Task: estimate the PBEsol result for GeHfSiN₄ (space group Pm).
Answer: effective mass of electrons 0.54 m₀

Q: What does LDA (VWN) give for a 2D sheet of In₂TeSe (space group R3m) (2L)?
A: The effective mass of electrons is 0.13 m₀.